{"formula": "Ag2BaTe2", "sg": "Pnma", "xc": "PBE", "average volume per atom [Å³ per atom]": 30.7}